- Ti4V3N7 (C2/m), +1% uniaxial strain along [100]: PET-OMAD-S (machine-learned potential) E$_{strain}$ 0.834 meV/atom, uniaxial normal stress (compression negative) 3.006 GPa
- Zn$_{3}$HgSe$_{2}$Te$_{2}$ (Pmm2), +0.5% uniaxial strain along [100]: Stillinger-Weber (force field) E$_{strain}$ 0.132 meV/atom, uniaxial normal stress (compression negative) 0.315 GPa
- GeSi$_{2}$O$_{6}$ (C2), +2.4% uniaxial strain along [100], other dimensions held: DFT-PBE E$_{strain}$ 1.461 meV/atom, uniaxial normal stress (compression negative) 1.742 GPa
- HfTe$_{2}$, freestanding sheet, +3% biaxial strain in its plane: DFT-PBE E$_{strain}$ 13.82 meV/atom, mean in-plane stress (σ$_{xx}$ + σ$_{yy}$)/2 (negative in compression) 1.516 N/m
- NbTaO$_{5}$ (Cm), +6.75% shear strain between [100] and [010]: SevenNet-0 (machine-learned potential) E$_{strain}$ 4.466 meV/atom, stress in shear 1.504 GPa
- B20 MnSi, +1.6% uniaxial strain along [111], other dimensions held: MACE-MPA-0 (machine-learned potential) E$_{strain}$ 2.991 meV/atom, uniaxial normal stress (compression negative) 5.031 GPa
- InScN$_{2}$ (P4/mmm), -1% uniaxial strain along [001]: DFT-r2SCAN E$_{strain}$ 1.031 meV/atom, uniaxial normal stress (compression negative) -2.572 GPa
- ZnTe (P6$_{3}$mc), -1% biaxial strain in the (0001) plane: DFT (LDA) E$_{strain}$ 1.799 meV/atom, average in-plane stress (σ$_{xx}$ + σ$_{yy}$)/2 (tensile > 0) -1.044 GPa